First-principles data

In2AlAs2Sb (space group Imm2), (010) surface, 8.6 Å film by DFT (r2SCAN) => electron affinity 3.89 eV
CsGeBr2Cl (space group Cm), (010) surface, 8.0 Å film by rSCAN => electron affinity 2.78 eV